Computed values

With PET-OMAD-S (machine-learned potential), we obtain for Al2SbBi (space group I-42d) a VRH shear modulus G of 26.16 GPa, a Young's modulus (Voigt–Reuss–Hill average) of 66.02 GPa, a C11 of 69.21 GPa, a C12 of 34.05 GPa, a C13 of 34.52 GPa and a C33 of 71.02 GPa.
With DFT-r2SCAN, we obtain for CdPb6Te7 (space group I4/mmm) an average electron effective mass of 0.19 m_e.
With optB88-vdW, we obtain for Co4MoTa (space group F-43m) an average DOS within approximately ±0.2 eV of the Fermi level of 1.786 states/eV per atom.
With HSEsol, we obtain for ZrHf3CN3 (space group Pmmm) an average DOS within approximately ±0.2 eV of the Fermi level of 0.236 states/eV per atom.